Calculated properties

1. AlMe3 adsorbed on bare Au(111), coverage 0.86 per nm², intact: r²SCAN+rVV10 (remark: the real surface's reconstruction is left out) shortest bond from adsorbate Al to surface Au 2.63 Å, shortest bond from adsorbate C to surface Au 2.23 Å, largest change in Al-C bond length on adsorption 0.318 Å